DFT results

[PBEsol (partly with r2SCAN force constants) + T-matrix and Boltzmann transport] rutile tin dioxide (P42/mnm), Co(Sn), neutral, 1 unpaired electron, 1e20 defects/cm³ (remark: the same calculation in r2SCAN missed its lab check; leaves out scattering by the defect's spin or reorientation; sensitive to a small gap between the defect's levels): lattice thermal conductivity at 300 K (perpendicular to c) = 28.0 W/(m K), lattice thermal conductivity at 300 K (along c) = 39.1 W/(m K)
[r2SCAN + T-matrix and Boltzmann transport] beta-gallium oxide, Be(Ga), tetrahedral Ga site, charge +1, no free-carrier scattering, averaged over directions (remark: this method missed its lab check on dopants that give free carriers; the defect's scattering is probably a little low): lattice thermal conductivity at 300 K (1e17 defects/cm³) = 18.7 W/(m K), lattice thermal conductivity at 300 K (1e18 defects/cm³) = 18.6 W/(m K), lattice thermal conductivity at 300 K (1e19 defects/cm³) = 18.0 W/(m K), lattice thermal conductivity at 300 K (1e20 defects/cm³) = 14.0 W/(m K), lattice thermal conductivity at 300 K (1e21 defects/cm³) = 7.04 W/(m K)